Within r²SCAN, HfZr₃C₄ [R3̄m, rhombohedral] is found to have a calculated band gap of 0.00 eV.

Within r²SCAN, Nb₁₂Si₁₁B [Amm2, orthorhombic] is found to have a calculated band gap of 0.00 eV.